{"compound": "monoclinic AlTeO3F", "space_group": "P2_1/c", "system": "300 K", "method": "r²SCAN", "a-axis κph within one 100 nm crystallite [W/m·K]": 5.4, "κL along b in a single 100 nm grain [W/m·K]": 5.5, "intragranular κ_lat along the c axis (grain size 100 nm) [W/m·K]": 5.6}
{"compound": "delta-Y2S3", "space_group": "P21/m", "system": "at 600 K", "method": "r²SCAN", "a-axis phonon thermal conductivity κph [W/m·K]": 1.5, "lattice contribution to the b-axis thermal conductivity [W/m·K]": 2.1, "lattice part of the thermal conductivity along c [W/m·K]": 1.3}
{"compound": "Mg3PdAg2", "space_group": "P4/mmm", "method": "r²SCAN", "electrical resistivity along the a axis at room temperature [μΩ-cm]": 4.2, "resistivity parallel to c at room temperature [μΩ-cm]": 5.0}
{"compound": "tetragonal GaCd2CuSe4", "space_group": "I-42m", "system": "CB electrons", "method": "HSE06 + spin-orbit coupling", "thermoelectric power (TEP) at 900 K with doping of 1e+18 per cubic centimetre [μV/K]": -366, "thermoelectric power (TEP) at 900 K with doping of 1e+19 per cubic centimetre [μV/K]": -183, "thermoelectric power (TEP) at 900 K with doping of 1e+20 per cubic centimetre [μV/K]": -63}
{"compound": "tetragonal CoCu2Sr2O2S2", "space_group": "I4/mmm", "method": "r²SCAN", "remark": "without LO-TO splitting", "maximum zone-center phonon frequency (no LO-TO splitting) [1/cm]": 556}
{"compound": "orthorhombic CuCs2F4", "space_group": "Cmce", "method": "r²SCAN", "Cs root mean square displacement (1D RMSD) at 0 K [angstrom]": 0.046, "Cu root mean square displacement (1D RMSD) at 0 K [angstrom]": 0.047, "F root mean square displacement (1D RMSD) at 0 K [angstrom]": 0.071}
{"compound": "monoclinic molybdenum dibromide dioxide (MoO2Br2)", "space_group": "Cc", "method": "r2SCAN + spin-orbit coupling", "remark": "The undoped crystal's own electrons and holes change the coefficient by 10 μV/K or more up to 10¹⁸ per cm³ at 900 K, and the second set's often at heavier doping and lower temperature too. Those values hang on the gap, and on giving electrons and holes the same relaxation time. r2SCAN usually makes a gap too narrow. HSE06 gives these bands a gap of 1.98 eV", "intrinsic electrical conductivity in the most conductive direction divided by the relaxation time at 900 K [×10¹⁸ per Ω m s]": 0.0036, "undoped σ/τ along the second-best conducting axis at 900 K [×10¹⁸ per Ω m s]": 0.0013, "undoped conductivity-to-relaxation-time ratio in the third most conductive principal direction at 900 K [×10¹⁸ per Ω m s]": 0.00085}
{"compound": "SrCa2Te3", "space_group": "P-3m1", "system": "holes", "method": "HSE06 + spin-orbit coupling", "peak τ-scaled power factor σS²/τ at room temperature [×10¹⁰ W/(m K² s)]": 5.0, "peak τ-scaled power factor σS²/τ at 600 K [×10¹⁰ W/(m K² s)]": 13, "peak τ-scaled power factor σS²/τ at 900 K [×10¹⁰ W/(m K² s)]": 21}
{"compound": "YScN2", "space_group": "R-3m", "method": "r2SCAN + spin-orbit coupling", "remark": "The undoped crystal's own electrons and holes change the coefficient by 10 μV/K or more up to 10¹⁹ per cm³ at 600 K and up to 10¹⁹ at 900 K, and the second set's often at heavier doping and lower temperature too. Those values, of which some even have their sign reversed, hang on the gap, and on giving electrons and holes the same relaxation time. r2SCAN usually makes a gap too narrow. HSE06 gives these bands a gap of 0.94 eV", "undoped electrical conductivity over relaxation time along the a axis at room temperature [×10¹⁸ per Ω m s]": 0.00099, "undoped electrical conductivity over relaxation time along the a axis at 600 K [×10¹⁸ per Ω m s]": 0.16, "undoped electrical conductivity over relaxation time along the a axis at 900 K [×10¹⁸ per Ω m s]": 1.1, "intrinsic c-axis conductivity per unit relaxation time (σc/τ) at room temperature [×10¹⁸ per Ω m s]": 0.0011, "intrinsic c-axis conductivity per unit relaxation time (σc/τ) at T = 600 K [×10¹⁸ per Ω m s]": 0.16, "intrinsic c-axis conductivity per unit relaxation time (σc/τ) at T = 900 K [×10¹⁸ per Ω m s]": 1.1}
{"compound": "high-temperature monoclinic bismuth phosphate", "system": "positive charge carriers (holes)", "method": "r2SCAN + spin-orbit coupling", "peak τ-scaled power factor σS²/τ at room temperature [×10¹⁰ W/(m K² s)]": 14, "peak τ-scaled power factor σS²/τ at 600 K [×10¹⁰ W/(m K² s)]": 41, "peak τ-scaled power factor σS²/τ at 900 K [×10¹⁰ W/(m K² s)]": 61}
{"compound": "orthorhombic ZrSc3N4", "space_group": "Cmmm", "method": "r²SCAN", "resistivity ρ at 300 K [μΩ-cm]": 11}
{"compound": "CdZn4Te4Se", "space_group": "Imm2", "method": "r2SCAN + spin-orbit coupling", "Seebeck coefficient Sa of the undoped material at 900 K [μV/K]": -400, "Seebeck coefficient along b at zero doping and T = 900 K [μV/K]": -599, "intrinsic Seebeck coefficient along the c axis at 900 K [μV/K]": -505}